formula  system  method  remark  result
reaction IrCp(CO)2* → Ir(cyclo[CCHCHCHCH])(CO)2* + H* on Ir(111) precovered with 5.6 CO per nm²  slab area 1.61 × 10⁻¹⁴ cm² per cell  r2SCAN+rVV10//rev-vdW-DF2  the same calculation in rev-vdW-DF2 missed its lab check on clean surfaces' barriers  transition-state energy relative to the gas-phase reactant -2.49 eV; transition-state destabilization relative to the clean surface, both energies referenced to the gas (positive = less stable) 0.98 eV
CH3CH2I* → CH2CH2I* + H* step on the (0001) facet of Ru precovered with 1.3 DMBD per nm²  1.59 nm² cell, dmbd: 2,3-dimethylbutadiene  RPBE//rev-vdW-DF2  any barrier to entering the layer is left out; a reactant or product has no intact minimum; further bonds break past the saddle  transition-state energy relative to the gas-phase reactant -0.06 eV